{"formula": "CdSn2Te3", "sg": "I4/mmm", "case": "Ge substituting for Sn, 1 in 10", "xc": "DFT-r2SCAN", "density of states within about 0.4 eV of the Fermi level [states/eV per atom]": 0.175}
{"formula": "α-iron disilicide", "case": "substitutional molybdenum impurity at the silicon site, 1/16 substitution", "xc": "rMS-RPBEl", "density of states within about 0.4 eV of the Fermi level [states/eV per atom]": 0.407}
{"formula": "hexagonal niobium diboride", "case": "substitutional copper impurity at the niobium site, 1/8 substitution", "xc": "DFT-PBEsol", "density of states within about 0.4 eV of the Fermi level [states/eV per atom]": 0.286}
{"formula": "cubic InCoIrSc", "sg": "F-43m", "case": "neutral indium on the scandium site, calculated in a cell of 32 atoms", "xc": "r²SCAN+SOC", "density of states within about 0.4 eV of the Fermi level [states/eV per atom]": 0.463}